Simulation summary

GeSb3 [R-3m]; LDA (VWN) (remark: doubtful: it includes the strain energy of another functional's geometry); alloy formation energy referenced to the R-3m phases of antimony and germanium: 29.43 meV/atom